Calculated properties

strontium aluminum titanium oxide (Sr3Al2TiO8) (P-3m1) by HSE → calculated minimum direct band gap 4.16 eV, calculated E_g^SOC 4.02 eV
indium molybdenum selenide (InMo3Se3) (P6_3/m) by r²SCAN+rVV10 → L* 75, CIE a* -2, b* coordinate in CIELAB colour space 2, C* (CIELAB color) 3
rubidium lanthanum actinium selenide (Rb3La2AcSe6) (C2/m) by r²SCAN+rVV10 → per-atom electron population of the occupied Rb(4p) states 6.0, centroid of the occupied Rb 4p PDOS (E_VBM = 0) -10.00 eV, per-atom electron population of the occupied La(5d) states 1.7, per-atom electron population of the occupied La(4f) states 0.2, centroid of the occupied La 4f PDOS (E_VBM = 0) -0.52 eV, per-atom electron population of the occupied Ac(6d) states 1.8
intermetallic SrMg5Cu2 (Immm) by r²SCAN → mean Sr Bader volume 22.2 Å^3, mean Mg Bader volume 12.8 Å^3, mean Cu Bader volume 47.5 Å^3
intermetallic Sr3Zn2Ga9 (Immm) by r²SCAN → shortest Zn–Ga bond length 2.61 Å, nearest-neighbour spacing d(Ga–Ga) 2.63 Å, shortest Sr–Ga bond length 3.20 Å
Ba2CaCoV2F14 (C2/c) by r²SCAN+U → bulk elastic modulus 67 GPa
LiCuCO3 (Ibca) by r²SCAN → energy separation between the two highest valence bands 0.00 eV
intermetallic Hf2NbBi (P4/mmm) by r²SCAN → Hf-site V_zz -7.01 ×10²¹ V/m², η_Q(Hf) 0.00, Hf quadrupolar coupling constant C_Q (absolute value) 572 MHz, highest pure quadrupole resonance frequency of hafnium 122 MHz, Nb-site V_zz 14.1 ×10²¹ V/m², η_Q(Nb) 0.00
zinc gallium arsenide (ZnGa3As4) (I-42m) by r²SCAN → bare intraband plasma frequency ħω_p 3.73 eV, lowest-energy plasmon 15.92 eV, α_s (opaque sample) 66 %, luminous transmittance of a 10 nm thick film 75 %, spectral width of the hyperbolic regime 0.00 eV, mean imaginary part of the interband dielectric function from 800 to 2500 nm 5.6
Gd3NSe3 (Pnma) by r²SCAN → C44 40.1 GPa, C55 36.6 GPa, C66 19.7 GPa
La2MgIrO6 (P21/c) by r²SCAN → shortest Ir–O bond length 1.99 Å, shortest Mg–O bond length 2.05 Å, shortest La–O bond length 2.39 Å
intermetallic CaRhAuGa2 (P4/nmm) by r²SCAN → crystal density 8.26 g/cc